DFT results

When an unsupported 8-cation-layer (011) slab cleaved from ferroelectric o-ZrO2 (Pca21) (polar axis c, with 1 × (F⁻ added on the positive face and H⁺ added on the negative face) per 38 Å² cell) is calculated with LDA on r²SCAN+rVV10 geometries (remark: not checked against measurements), the surface formation energy (mean of both faces, relative to the crystal and free HF at 0 K) is 1.09 J m⁻², the energy with respect to the bulk monoclinic (P21/c) phase and isolated HF at 0 K is 363.4 meV per cation and the polymorph energy of the bulk from which the slab was cut, measured from the monoclinic (P21/c) bulk is 40.1 meV per cation.